formula & symmetry & system & method & strain normal to the (0001) plane [%] \\
\hline
Zn$_2$Cd$_3$MgTe$_6$ & P3m1 & -2% biaxial strain in the (0001) plane & PBEsol & 1.427 \\
Hf2Ru2AsP & P-6 & +1% biaxial strain in the (0001) plane & LDA & -1.011 \\
Sn3SiO8 & R-3 & +1% biaxial strain in the (0001) plane & PBEsol & -0.513 \\
ordered Ge$_{2.5}$Si$_{1.5}$C & R3m & -3% biaxial strain in the (0001) plane & PBEsol & 1.813 \\